Simulation summary

crystal & space group & case & theory & remark & surface formation energy [J m⁻²] \\
\hline
cesium vanadium chloride CsVCl6 & C2/m, monoclinic & (010) facet, d_slab = 17.2 Å & HSE03 & doubtful: it includes the strain energy of another functional's geometry & 0.0 \\
cesium cadmium arsenide CsCdAs & P4/nmm, tetragonal & (100) facet, d_slab = 6.9 Å & DFT-LDA & doubtful: it includes the strain energy of another functional's geometry & 0.5 \\
Hg3SSe2 & Cc, monoclinic & (010) facet, d_slab = 19.3 Å & HSE06 hybrid DFT & doubtful: it includes the strain energy of another functional's geometry & 0.2 \\
RaF2 & Fm-3m & (110) surface, 4.5 Å film & HSE06 hybrid DFT & - & 0.4 \\
vanadium molybdenum silicide VMo4Si3 & I4/mcm, tetragonal & (101) facet, d_slab = 10.7 Å & HSE06 hybrid DFT & doubtful: it includes the strain energy of another functional's geometry & 2.6 \\
CoPt2 & I4/mmm & (110) surface, 5.7 Å film & r2SCAN meta-GGA & - & 2.3 \\
Ta2Ni3 intermetallic & P4/nmm, tetragonal & (100) facet, d_slab = 9.4 Å & DFT-LDA & doubtful: it includes the strain energy of another functional's geometry & 3.3 \\
Sr4IrPd intermetallic & C2/c, monoclinic & (001) facet, d_slab = 6.4 Å & MS-B86bl & doubtful: it includes the strain energy of another functional's geometry & 0.3 \\
BaPt2In & R-3m & (11-20) surface, 6.9 Å film & DFT (PBEsol) & - & 1.0 \\
NbMnFeAl intermetallic & F-43m, cubic & (110) facet, d_slab = 4.2 Å & r²SCAN+SOC & doubtful: it includes the strain energy of another functional's geometry & 1.8 \\
Mg3La3IrPd2 intermetallic & P-62m, hexagonal & (10-10) facet, d_slab = 6.5 Å & PET-OMat-S (machine-learned potential) & - & 0.8 \\
strontium chromium fluoride SrCrF6 & R-3m, rhombohedral & (11-20) facet, d_slab = 7.1 Å & vdW-DF2 & doubtful: it includes the strain energy of another functional's geometry & 0.3 \\
CdHK2Sb & P21/m, monoclinic & (100) facet, d_slab = 14.1 Å & DFT (PBEsol) & - & 0.2 \\
cadmium mercury zinc selenide CdHg2Zn2Se5 & I-4m2, tetragonal & (100) facet, d_slab = 8.3 Å & PET-OMat-S (machine-learned potential) & - & 0.2 \\
CoCu3In6 intermetallic & P3m1, trigonal & (11-20) facet, d_slab = 4.5 Å & r2SCAN meta-GGA & - & 0.8 \\
CO5Ti4 & C2/m, monoclinic & (100) facet, d_slab = 12.2 Å & DFT-LDA & - & 1.0 \\
yttrium nitride Y3N2 & R-3m, rhombohedral & (11-20) facet, d_slab = 6.9 Å & HSE03 & doubtful: it includes the strain energy of another functional's geometry & 1.3 \\
TiCu2 intermetallic & Cmcm, orthorhombic & (010) facet, d_slab = 11.3 Å & SCAN+rVV10 & doubtful: it includes the strain energy of another functional's geometry & 2.0 \\
F3GeK & P21/m, monoclinic & (010) facet, d_slab = 11.2 Å & r²SCAN+SOC & doubtful: it includes the strain energy of another functional's geometry & 0.2 \\
HNSr & I4mm, tetragonal & (110) facet, d_slab = 7.9 Å & HSE06 hybrid DFT & doubtful: the cell's symmetry or starting geometry may have kept it from a lower structure & 0.2 \\
Pt4Zn3Ga & I4/mmm & (100) surface, 8.0 Å film & DFT (PBEsol) & - & 1.8 \\
Ca3MgIn intermetallic & Cmcm, orthorhombic & (001) facet, d_slab = 5.4 Å & DFT-LDA & doubtful: it includes the strain energy of another functional's geometry & 0.7 \\
CrWCN & P3m1 & (11-20) surface, 4.2 Å film & PBEsol+SOC & - & 3.4 \\
calcium mercury iodide CaHgI2 & R-3m, rhombohedral & (11-20) facet, d_slab = 11.0 Å & DFT-LDA & doubtful: it includes the strain energy of another functional's geometry & 0.2 \\
Ba2Ca3Ag2 & C2/m & (110) surface, 4.2 Å film & DFT (PBEsol) & - & 0.6 \\
CO3Sr & Ama2, orthorhombic & (110) facet, d_slab = 8.0 Å & HISS & doubtful: it includes the strain energy of another functional's geometry & 0.5 \\
NpS2 & P4/nmm & (001) surface, 14.9 Å film & DFT (PBEsol) & - & 0.6 \\
calcium tungsten oxide Ca2WO5 & C2, monoclinic & (001) facet, d_slab = 10.7 Å & BEEF-vdW & doubtful: it includes the strain energy of another functional's geometry & 0.7 \\
AgCuAl intermetallic & I4mm, tetragonal & (100) facet, d_slab = 4.7 Å & MACE-MPA-0 (machine-learned potential) & - & 1.2 \\
Pd8InGa2 intermetallic & Immm, orthorhombic & (001) facet, d_slab = 18.2 Å & r2SCAN meta-GGA & - & 1.5 \\
B2PSb & R3m, rhombohedral & (11-20) facet, d_slab = 5.2 Å & PET-OMat-S+D3(BJ) (machine-learned potential) & - & 1.5 \\
magnesium cadmium zinc telluride Mg2CdZn2Te5 & I-4m2, tetragonal & (100) facet, d_slab = 4.4 Å & HSE06 hybrid DFT & - & 0.2 \\